An interstitial hydrogen atom in c-In2O3 (at the lowest point of the migration energy curve) was studied in r²SCAN (remark: not checked against measurements), where its relaxation volume for q = +1, E_F at the VBM equals 3.8 Å³ and its relaxation volume for q = +1, E_F at the CBM equals 9.2 Å³. Within optB88-vdW//rev-vdW-DF2, the reaction CCC* → C2* + C* on Si-terminated ZrSi2(021) (axes c < a < b) (remark: the same calculation in rev-vdW-DF2 missed its lab check; the surface itself rearranges) is found to have an activation energy from the adsorbed reactant of 1.35 eV. oxygen vacancy (V_O) in amorphous indium gallium oxide with In:Ga = 3:1 (structure 8, 180 atoms per cell, E_F = E_C, μ = ½E(O2)) was studied in DD-PBE0 (remark: a learned potential made the glass; not checked against measurements), where its formation energy at the most stable site in charge state 0 equals 2.29 eV. B-substituted wurtzite GaN (8.33% cation-site substitution) ((0001) film, biaxial strain ε = -3%, one quasi-random cation arrangement in a Ga44B4N48 cell) was studied in r²SCAN (remark: not checked against measurements; functionals disagree widely), where its kt² equals 0.0 %. Within PBEsol ΔSCF on r²SCAN+rVV10 geometries, a surface O atom (bonded to 3 Ti, and to Hf of the adsorbate; level with the adsorbate-free surface's top heavy atom; one of 3 alike) beside the adsorbed product of the step O-H* + HfCl4 → O-HfCl3* + HCl on TiN(111), with a full layer of O in the places of the next N, and H on one O in three (coverage 1.08 per nm²) (remark: its lab check passed, but had no case like this; an idealized termination; the product may have lower forms) is found to have an O 1s BE (vs. E_F, one-point calibration to experiment) of 530.78 eV. Nitrogen on the oxygen site in ordered Hf0.5Zr0.5O2 in Pc, monoclinic (ordered alloy, ground-state structure in each charge state) was studied in r²SCAN (remark: not checked against measurements), where its lowest principal elastic dipole moment at charge -1 and E_F = E_v (positive sign: defect expands the lattice) equals 0.3 eV, its second-largest principal value of the elastic dipole tensor P_ij at q = -1 with the Fermi level at the valence band edge (positive sign for expansion) equals 5.2 eV and its maximum eigenvalue of the elastic dipole tensor P_ij for q = -1 and E_F = E_VBM (positive = expansive) equals 5.9 eV. Within harmonic transition-state theory on RPBE//rev-vdW-DF2, the reaction Ru(cyclo[C(CH(CH3)2)CHCHC(CH2)CHCH])(tmm)* → Ru(tmm)* + cyclo[C(CH(CH3)2)CHCHC(CH2)CHCH]* on Ru(0001) (tmm: trimethylenemethane) (remark: close to its periodic image, so may depend on the cell's size; the barrier may be too low, as DFT didn't follow the whole path) is found to have a decadic logarithm of the forward rate coefficient in s⁻¹ at 200 °C of 4.0, a decadic logarithm of the forward rate coefficient in s⁻¹ at 300 °C of 5.4, a decadic logarithm of the forward rate coefficient in s⁻¹ at 400 °C of 6.4 and a log10(k_rev/s⁻¹) at 300 °C, per site at unit coverages of 2.9. Within ωB97M(2)//PBE0-D3(BJ), the gas-phase reaction Ir(hfac)3 → Ir(hfac)2 + hfac (hfac: hexafluoroacetylacetonato) (remark: not checked against measurements) is found to have a bond-breaking enthalpy at 298 K of 355.1 kJ/mol.